DFT results

r2SCAN+D3(BJ)-ATM predicts that monoclinic Cd2Hg8Se3S5Te2 (No. 5) (remark: doubtful: it includes the strain energy of another functional's geometry) has a formation energy referenced to the I-4m2 phases of CdHg4Se4Te and CdHg4S4Te of 9.846 meV/atom. r²SCAN gives orthorhombic CdHg4Se3STe (No. 20) a formation energy referenced to the I-4m2 phases of CdHg4Se4Te and CdHg4S4Te of 5.757 meV/atom.